First-principles data

## Al₂O₃ on arsenic-terminated (001) In₀.₅Ga₀.₅As, O vacancy (charge 0; 2.8 Å into the amorphous Al2O3 from the interface; nearest its centre are Al at 1.2 Å, Al at 1.8 Å and Al at 2.2 Å) in a stack
PBEsol on HSE06 geometries results
remark: atoms' shifts narrowly missed their lab check; one small model of the interface; the alloy is an ordered stand-in
initial-state contribution to the defect-induced O 1s binding-energy shift of an atom 3.2 Å from the defect's center: -0.49 eV
initial-state Al 2p core-level shift (CLS) in binding energy due to the defect for a single atom at 3.3 Å from its centre (lower in value of 2 inequivalent sites there): 0.06 eV
initial-state Al 2p BE shift due to the defect for the atom with the higher of 2 distinct values 3.3 Å from its center: 0.23 eV
initial-state contribution to the defect-induced Al 2p binding-energy shift of an atom 3.5 Å from the defect's center: 0.00 eV
initial-state contribution to the defect-induced O 1s binding-energy shift of an atom 3.5 Å from the defect's center: -0.01 eV

## a-Hf₀.₅Zr₀.₅O₂-coated a-SiO₂, interstitial H (charge +1; 4.6 Å into the amorphous Hf0.5Zr0.5O2 from the interface; nearest its centre are H at 0.0 Å, O at 1.0 Å and O at 2.2 Å) in a stack
PBEsol on HSE06 geometries results
remark: atoms' shifts narrowly missed their lab check; one small model of the interface
initial-state contribution to the defect-induced O 1s binding-energy shift of an atom 3.3 Å from the defect's center: 0.17 eV
initial-state contribution to the defect-induced O 1s binding-energy shift of an atom 3.4 Å from the defect's center: 0.06 eV
initial-state contribution to the defect-induced O 1s binding-energy shift of an atom 3.5 Å from the defect's center: 0.31 eV

## a-HfO₂-coated a-In₂O₃, O vacancy (charge 0; 1.3 Å into the amorphous In2O3 from the interface; nearest its centre are In at 1.8 Å, Hf at 2.3 Å and O at 2.4 Å) in a stack
PBEsol on HSE06 geometries results
remark: atoms' shifts narrowly missed their lab check; one small model of the interface
initial-state contribution to the defect-induced O 1s binding-energy shift of an atom 3.3 Å from the defect's center: 0.21 eV
initial-state contribution to the defect-induced In 3d binding-energy shift of an atom 3.3 Å from the defect's center: 0.16 eV
initial-state contribution to the defect-induced O 1s binding-energy shift of an atom 3.4 Å from the defect's center: 0.05 eV
initial-state contribution to the defect-induced O 1s binding-energy shift of an atom 3.5 Å from the defect's center: 0.13 eV
initial-state contribution to the defect-induced In 3d binding-energy shift of an atom 3.7 Å from the defect's center: 0.19 eV

## (001)-oriented monoclinic HfO₂ on amorphous SiO₂, interstitial H (charge +1; 1.7 Å into the amorphous SiO2 from the interface; nearest its centre are H at 0.0 Å, O at 1.0 Å and O at 1.8 Å) in a stack
PBEsol on HSE06 geometries results
remark: atoms' shifts narrowly missed their lab check; one small model of the interface
initial-state O 1s core-level shift (CLS) in binding energy due to the defect for a single atom at 3.2 Å from its centre (lower in value of 2 inequivalent sites there): 0.28 eV
initial-state O 1s BE shift due to the defect for the atom with the higher of 2 distinct values 3.2 Å from its center: 0.44 eV

## a-ZrO₂-coated a-Al₂O₃, O vacancy (charge 0; 1.1 Å into the amorphous Al2O3 from the interface; nearest its centre are Al at 1.5 Å, Al at 1.7 Å and Zr at 2.0 Å) in a stack
PBEsol on HSE06 geometries results
remark: atoms' shifts narrowly missed their lab check; one small model of the interface
initial-state O 1s core-level shift (CLS) in binding energy due to the defect for a single atom at 2.7 Å from its centre (lower in value of 2 inequivalent sites there): -0.47 eV
initial-state O 1s BE shift due to the defect for the atom with the higher of 2 distinct values 2.7 Å from its center: 0.00 eV
initial-state contribution to the defect-induced O 1s binding-energy shift of an atom 2.8 Å from the defect's center: 0.03 eV
initial-state O 1s core-level shift (CLS) in binding energy due to the defect for a single atom at 2.9 Å from its centre (lower in value of 2 inequivalent sites there): -0.25 eV
initial-state O 1s BE shift due to the defect for the atom with the higher of 2 distinct values 2.9 Å from its center: -0.14 eV
initial-state contribution to the defect-induced Al 2p binding-energy shift of an atom 3.3 Å from the defect's center: -0.03 eV

## a-Al₂O₃-coated a-InGaZnO₄, O vacancy with added 2 Cl (charge 0; 0.9 Å into the amorphous InGaZnO4 from the interface; nearest its centre are Al at 1.3 Å, O at 1.3 Å and O at 1.9 Å) in a stack
PBEsol on HSE06 geometries results
remark: atoms' shifts narrowly missed their lab check; one small model of the interface; includes a wider rearrangement of the stack
initial-state contribution to the defect-induced O 1s binding-energy shift of an atom 6.0 Å from the defect's center: -0.05 eV

## amorphous Al₂O₃ film on a β-Ga₂O₃(2̄01) substrate, O vacancy (charge 0; 0.8 Å into the β-Ga2O3 from the interface; nearest its centre are Ga at 1.5 Å, Ga at 1.9 Å and Ga at 2.3 Å) in a stack
PBEsol on HSE06 geometries results
remark: atoms' shifts narrowly missed their lab check; one small model of the interface; the glass has partly ordered
initial-state contribution to the defect-induced O 1s binding-energy shift of an atom 3.2 Å from the defect's center: -0.24 eV
initial-state contribution to the defect-induced Ga 2p binding-energy shift of an atom 3.4 Å from the defect's center: 0.10 eV
initial-state contribution to the defect-induced Ga 2p binding-energy shift of an atom 3.5 Å from the defect's center: 0.02 eV

## TiN(001)/a-Ta₂O₅/TiN(001) (+5.2 O/nm²), O vacancy (1.9 Å into the amorphous Ta2O5 from the electrode's outer plane; nearest its centre are O at 1.8 Å, Ti at 2.2 Å and Ta at 2.4 Å) in a stack
PBEsol on r²SCAN geometries results
remark: atoms' shifts narrowly missed their lab check; one small model of the interface; a lower structure may be missing
initial-state contribution to the defect-induced O 1s binding-energy shift of an atom 1.8 Å from the defect's center: 0.38 eV
initial-state contribution to the defect-induced Ti 2p binding-energy shift of an atom 2.2 Å from the defect's center: 0.02 eV
initial-state contribution to the defect-induced Ta 4f binding-energy shift of an atom 2.4 Å from the defect's center: -0.02 eV
initial-state contribution to the defect-induced N 1s binding-energy shift of an atom 2.4 Å from the defect's center: 0.37 eV
initial-state contribution to the defect-induced N 1s binding-energy shift of an atom 2.9 Å from the defect's center: 0.19 eV
initial-state O 1s core-level shift (CLS) in binding energy due to the defect for a single atom at 3.0 Å from its centre (lower in value of 2 inequivalent sites there): 0.02 eV